Computed values

formula & case & theory & remark & quadrupole coupling C_Q of ⁶⁷Zn [MHz] \\
\hline
amorphous Ga-Zn oxide (Ga:Zn = 5:1) & Zn atom (bonded to 4 O at 1.91 to 2.05 Å), defect-free, quenched sample 6 & HSE06 on r2SCAN geometries & such values missed their lab check; a learned potential made the glass & 20.8 \\